{"formula": "Al5 Co1 Mn1", "sg": "P4/mmm, #123", "xc": "r2SCAN meta-GGA", "compression modulus [GPa]": 109}
{"formula": "Zr6PdZn", "sg": "Pm-3", "xc": "r2SCAN meta-GGA", "compression modulus [GPa]": 108}
{"formula": "Ir1 Mo1 Si1", "sg": "Pnma, #62", "xc": "r2SCAN meta-GGA", "compression modulus [GPa]": 275}
{"formula": "Cu3 Er2 Rb1 Se5", "sg": "Cmcm, #63", "xc": "r2SCAN+rVV10", "compression modulus [GPa]": 56}
{"formula": "Ba1 Fe2 O4", "sg": "Cmc2₁, #36", "xc": "r2SCAN meta-GGA", "compression modulus [GPa]": 74}
{"formula": "Ni1 Pd1", "sg": "R-3m, #166", "xc": "r2SCAN meta-GGA", "compression modulus [GPa]": 185}
{"formula": "Ir1 K1 P1", "sg": "Cmce, #64", "xc": "r2SCAN+rVV10", "compression modulus [GPa]": 68}
{"formula": "Ge1 Mg1 P2", "sg": "I-42d, #122", "xc": "r2SCAN meta-GGA", "compression modulus [GPa]": 71}